Calculated properties

amorphous form of InGaZnO4, O atom (bonded to 1 Ga and 3 Zn; 2.94 Å from the defect) at an O vacancy (charge 0; the missing O was bonded to 3 In and 1 Zn; nearest metals Zn at 1.6 Å, In at 2.0 Å, In at 2.3 Å, In at 2.5 Å and Zn at 3.0 Å); r2SCAN (remark: such values missed their lab check; a learned potential made the glass); C_Q (e²qQ/h) of ¹⁷O: 2.20 MHz; electric field gradient asymmetry parameter: 0.65